First-principles data

We ran r2SCAN with independent particles and G0W0's gap, at long wavelengths on chalcopyrite LiInSe2 (No. 122) (gap: G0W0, wavelength: 589, thickness: 500) and found that its long-wavelength refractive index (IPA) is 2.24 and its IPA birefringence Δn(0) in the static limit is 0.005. As measured, LiInSe2 (Pna21) has a refractive index of 2.5178 (single crystal, at 550 nm, middle principal value, as-grown crystal, n_Y).